First-principles data

Mn₅Ga₂Al (space group P4/mmm, no. 123) by r2SCAN → crystallographic density D_x 6.73 g/cm^3, ΔE vs. competing phases 31 meV atom⁻¹, cohesion energy 3.37 eV/atom, DOS(E_F) 0.63 per eV per atom
ThOsSiO (space group P4/nmm) by r2SCAN → formation energy per atom -1.93 eV/atom
Ti₃Se₇ (space group P1̄, no. 2) by r2SCAN+rVV10 → crystallographic density D_x 5.22 g/cm^3, ΔE vs. competing phases 102 meV atom⁻¹, cohesion energy 4.44 eV/atom, DOS(E_F) 0.46 per eV per atom
Sr2ZnO2(SO4) (space group P21) by r2SCAN → crystallographic density D_x 4.20 g/cm^3, cohesion energy 4.86 eV/atom
ReCoB (space group Pnma, no. 62) by r2SCAN → modulus of rigidity 148 GPa, E-modulus 393 GPa
YCrMoN₄ (space group Pmc2₁, no. 26) by r2SCAN → average volume per atom 12.7 Å3/atom
CuCrF8 (space group Cmcm) by r2SCAN+U+rVV10 → calculated E_gap 1.16 eV
Bi₂FeTe₅ (space group P2/m, no. 10) by r2SCAN+rVV10 → crystallographic density D_x 7.54 g/cm^3, ΔE vs. competing phases 64 meV atom⁻¹, cohesion energy 2.96 eV/atom, DOS(E_F) 0.08 per eV per atom
Y2ZnRuO6 (space group P21/m) by r2SCAN → average volume per atom 11.6 Å3/atom
Ba₇Ti₆Si(BO₃)₁₄ (space group R3̄c, no. 167) by r2SCAN+rVV10 → net spin moment 0.00 Bohr magnetons per atom
Ta2Mn4Al3C3 (space group Cmcm) by r2SCAN → incompressibility 149 GPa
MnHfN2 (space group Pna21) by r2SCAN → stabilisation energy of the lowest-energy order found (collinear or non-collinear) with respect to the candidate's own magnetic order 3.4 meV per magnetic atom, frozen-geometry noncollinear (NCL) energy gain 2.8 meV per magnetic atom, spin-spin angle θ_ij of the nearest noncollinear pair 135 °, noncollinear stabilization energy relative to the most stable collinear configuration 3.4 meV per magnetic atom, E(lowest coplanar or collinear) − E(noncoplanar) 0.0 meV per magnetic atom, stabilisation of the most favourable collinear or non-collinear magnetic structure with respect to FM 184 meV per magnetic atom
Fe3ScO6 (space group C2/c) by r2SCAN+U → crystallographic density D_x 4.52 g/cm^3, ΔE vs. competing phases 68 meV atom⁻¹
MgNpRuO₆ (space group Pmmm, no. 47) by r2SCAN → largest atomic magnetic moment 1.07 μB, saturation magnetic polarisation J_s 0.00 T, energetic preference for ferromagnetism over the lowest-lying alternative ordering -114 meV per magnetic atom
LiY₂TaS₆ (space group P2₁/c, no. 14), ISPIN = 1 by r2SCAN+rVV10 → formation energy per atom -1.84 eV/atom
MgCdZn₂O₄ (space group I4̄2m, no. 121) by r2SCAN → net spin moment 0.00 Bohr magnetons per atom
V₃NiSb₅ (space group Fmmm, no. 69) by r2SCAN+rVV10 → largest atomic magnetic moment 1.97 μB, saturation magnetic polarisation J_s 0.00 T, unsigned degree of spin polarisation at E_F 0.00 %, energetic preference for ferromagnetism over the lowest-lying alternative ordering -194 meV per magnetic atom
YIn₃O₃ (space group P3m1, no. 156) by r2SCAN → crystallographic density D_x 6.38 g/cm^3, ΔE vs. competing phases 33 meV atom⁻¹, cohesion energy 4.85 eV/atom, DOS(E_F) 0.12 per eV per atom
Fr4RaSr2CaBi4 (space group Pmn21), (210) surface by r2SCAN+rVV10 → E_surf 0.40 J m-2
(0001)-oriented BaNi₉ surface (space group P3̄, no. 147) by r2SCAN → E_surf 0.27 J m-2
Ti4Mn (space group P213) by r2SCAN → largest atomic magnetic moment 3.08 μB, saturation magnetic polarisation J_s 0.02 T, unsigned degree of spin polarisation at E_F 2 %, energetic preference for ferromagnetism over the lowest-lying alternative ordering 13 meV per magnetic atom
Li13Mn17O40 (space group P-1) by a test of r2SCAN+U's magnetic order (no splitting calculated) (remark: not an altermagnet) → mean altermagnetic spin-splitting energy calculated with the HSE06 hybrid functional 0.000 eV
La3FeTl (space group P63/mmc) by r2SCAN → modulus of rigidity 16 GPa, E-modulus 43 GPa
Na₂CdGeS₄ (space group Pc, no. 7) by HSE06 with spin-orbit coupling → calculated E_gap 3.50 eV
Ta₂SiO₇ (space group C2/c, no. 15) by r2SCAN+rVV10 → net spin moment 0.00 Bohr magnetons per atom
CaAg₂S₂ (space group I4₁/amd, no. 141) by r2SCAN → formation energy per atom -1.01 eV/atom
Ni₂GeTe₅ (space group R3̄m, no. 166) by r2SCAN+rVV10 → formation energy per atom -0.19 eV/atom
Pb₂Cu₉O₈ (space group P1̄, no. 2) by r2SCAN+U+rVV10 (remark: the magnetic order is undecided) → net spin moment 0.05 Bohr magnetons per atom
CaV₄O₉ (space group P4/n, no. 85) by r2SCAN+U → formation energy per atom -2.66 eV/atom
Ti₄Fe₃Zn₅ (space group P6̄m2, no. 187), j: 0.57, double counting: fixed, bands: r2scan, kelvin: 600 by r2SCAN+DMFT at 600 K with J = 0.57 eV and a fixed double counting, paramagnetic → DMFT bandgap E_g in the PM phase 0.0 eV, largest dynamically screened local magnetic moment along a single axis in the paramagnetic phase (DMFT) 0.64 μB, maximum DMFT instantaneous local moment √⟨m_z²⟩ 1.78 μB
Zn₂PdIrS₅ (space group Pm, no. 6) by r2SCAN+rVV10 → crystallographic density D_x 5.92 g/cm^3, ΔE vs. competing phases 128 meV atom⁻¹, cohesion energy 4.01 eV/atom, DOS(E_F) 0.08 per eV per atom
Pd₅Hg₈Te₂ (space group P4̄m2, no. 115) by r2SCAN+rVV10 → formation energy per atom -0.19 eV/atom